Simulation summary

With r²SCAN+U, we obtain for F4 Na1 Ni1 (P21/c, no. 14) an effective density of states at the valence band edge at 300 K of 2.6e+20 cm⁻³, an energy separation to the next valence band of the same spin of 0.46 eV and a separation of the valence-band edges of the two spin channels of 0.35 eV. Calculations on YVSbO6 (Cc) with r²SCAN+U yield an effective density of states at the valence band edge at 300 K of 6.9e+20 cm⁻³, an energy separation to the next valence band of the same spin of 0.00 eV and a separation of the valence-band edges of the two spin channels of 1.41 eV. With r2SCAN, we obtain for Na2 O7 Pu2 Rb1 (Cmcm, no. 63) an effective density of states at the valence band edge at 300 K of 3e+20 cm⁻³, an energy separation to the next valence band of the same spin of 0.00 eV and a separation of the valence-band edges of the two spin channels of 1.12 eV. Calculations on La2 Pu1 Rb3 Te6 (C2/m, no. 12) with r²SCAN+rVV10 yield an effective density of states at the valence band edge at 300 K of 6.1e+19 cm⁻³, an energy separation to the next valence band of the same spin of 0.00 eV and a separation of the valence-band edges of the two spin channels of 0.43 eV. With r2SCAN, we obtain for Cl2 Cu1 F2 K2 (Cmce, no. 64) an effective density of states at the valence band edge at 300 K of 1e+21 cm⁻³, an energy separation to the next valence band of the same spin of 0.00 eV and a separation of the valence-band edges of the two spin channels of 0.11 eV. With r2SCAN, we obtain for Cd1 K2 O10 Se2 (P-1, no. 2) an effective density of states at the valence band edge at 300 K of 3e+20 cm⁻³, an energy separation to the next valence band of the same spin of 0.14 eV and a separation of the valence-band edges of the two spin channels of 0.02 eV. Calculations on LiCrSnF6 (P312) with r²SCAN+U yield an effective density of states at the valence band edge at 300 K of 8.4e+19 cm⁻³, an energy separation to the next valence band of the same spin of 0.75 eV and a separation of the valence-band edges of the two spin channels of 0.37 eV. Calculations on C10H12N2NiO6S2 (P-1, no. 2) with r²SCAN+rVV10 yield an effective density of states at the valence band edge at 300 K of 1.3e+20 cm⁻³, an energy separation to the next valence band of the same spin of 0.29 eV and a separation of the valence-band edges of the two spin channels of 0.15 eV. Calculations on NaAgRuF6 (P-31c) with r2SCAN yield an effective density of states at the valence band edge at 300 K of 9.9e+19 cm⁻³, an energy separation to the next valence band of the same spin of 0.04 eV and a separation of the valence-band edges of the two spin channels of 0.51 eV. Calculations on Rb4Sm3NpS8 (R-3m) with r²SCAN+rVV10 yield an effective density of states at the valence band edge at 300 K of 1.1e+20 cm⁻³, an energy separation to the next valence band of the same spin of 0.00 eV and a separation of the valence-band edges of the two spin channels of 1.71 eV. Calculations on C26H32Cl2MnN4O2 (P-1, no. 2) with r²SCAN+rVV10 yield an effective density of states at the valence band edge at 300 K of 2e+20 cm⁻³, an energy separation to the next valence band of the same spin of 0.26 eV and a separation of the valence-band edges of the two spin channels of 0.93 eV. Calculations on Mg1 O24 Pt3 S6 (R3, no. 146) with r2SCAN yield an effective density of states at the valence band edge at 300 K of 1.4e+21 cm⁻³, an energy separation to the next valence band of the same spin of 0.00 eV and a separation of the valence-band edges of the two spin channels of 0.69 eV. Calculations on Cs2AgRuCl6 (P-3m1) with r²SCAN+rVV10 yield an effective density of states at the valence band edge at 300 K of 1.6e+20 cm⁻³, an energy separation to the next valence band of the same spin of 0.01 eV and a separation of the valence-band edges of the two spin channels of 0.32 eV. With r²SCAN+rVV10, we obtain for C26H20Eu2N4O18 (P-1, no. 2) an effective density of states at the valence band edge at 300 K of 9.8e+20 cm⁻³, an energy separation to the next valence band of the same spin of 0.00 eV and a separation of the valence-band edges of the two spin channels of 0.17 eV. Calculations on SrMoF7 (P21) with r²SCAN+U yield an effective density of states at the valence band edge at 300 K of 2e+21 cm⁻³, an energy separation to the next valence band of the same spin of 0.00 eV and a separation of the valence-band edges of the two spin channels of 2.16 eV. With r²SCAN+rVV10, we obtain for Cs3 La2 Pu1 Te6 (C2/m, no. 12) an effective density of states at the valence band edge at 300 K of 9.2e+19 cm⁻³, an energy separation to the next valence band of the same spin of 0.00 eV and a separation of the valence-band edges of the two spin channels of 0.44 eV.